SnTe (Pm-3m, #221) by r2SCAN+rVV10 => occupied Te 5p band center relative to the Fermi level -2.51 eV